DFT results

1. low-density a-InGaZnO₄ model with ρ = 5.24 g·cm⁻³, O atom (neighbours Ga at 1.85 Å (which has 4 O), In at 2.07 Å (5 O), Zn at 2.07 Å (5 O)), melt-quench model no. 2, without defects, 1 eV smearing, energy calibration from the experimental ZnO peak position: LAK with a full core hole on r2SCAN geometries (remark: such values missed their lab check; a learned potential made the glass) X-ray absorption onset E_onset at the O K edge (0.25 Mb criterion) 531.75 eV, absorption-weighted mean photon energy ⟨E⟩ at the O K edge from 528 to 548 eV 538.49 eV, O K-edge NEXAFS peak energy (sole peak) 535.0 eV